Computed values

| compound | space group | method | shear modulus [GPa] | Young's modulus [GPa] | Poisson ratio | density [g/cm³] | hydrostatic bulk modulus [GPa] | universal anisotropy index |
|---|---|---|---|---|---|---|---|---|
| CrZn2F6 | P2_1/c | r2SCAN+U | 23.8 | 62.9 | 0.32 | 4.36 | 52.6 | 1.2 |
| γs-FeLi2SiO4 | - | r2SCAN+U | 46.1 | 119 | 0.29 | 3.22 | 89.1 | 0.43 |
| PdY6Si2 | P-62m | r2SCAN meta-GGA | 31.5 | 81.8 | 0.30 | 5.02 | 67.2 | 0.40 |
| Nb4FeBi2 | I4/mcm | r2SCAN meta-GGA | 59.3 | 151 | 0.27 | 9.93 | 107 | 0.11 |
| Sn2AgAs3 | Cc | r2SCAN+rVV10 | 22.7 | 60.4 | 0.33 | 5.77 | 58.9 | 0.71 |
| CaRuRhAs2 | I-4m2 | r2SCAN meta-GGA | 32.3 | 85.3 | 0.32 | 7.06 | 61.1 | 4.7 |
| β-ReCl4 | P2/c | r2SCAN+rVV10 | 12.2 | 29.7 | 0.22 | 4.59 | 15.5 | 1.1 |
| BiAg6F12 | P-1 | r2SCAN meta-GGA | 10.5 | 29.5 | 0.41 | 6.17 | 50.5 | 0.53 |